DFT results

When Pt(MeCp)Me3 adsorbed on bare Pt(111) (adsorbed as the whole molecule, 0.94 per square nanometre) is calculated with r2SCAN+rVV10 (remark: partly dissociated, with a bond stretched by over 18%), the shortest bond from adsorbate C to surface Pt is 2.11 Å, the largest change in Pt-C bond length on adsorption is 0.420 Å, the largest change in C-C bond length on adsorption is 0.101 Å and the largest change in C-H bond length on adsorption is 0.025 Å.